DFT results

[r²SCAN and r²SCAN+rVV10] Se2Te (space group P2_1): static relative permittivity = 16.2
[r²SCAN] monazite-type calcium sulphate: static relative permittivity = 8.9; vs expt.: CaSO4 (anhydrite, Cmcm): static permittivity = 6.5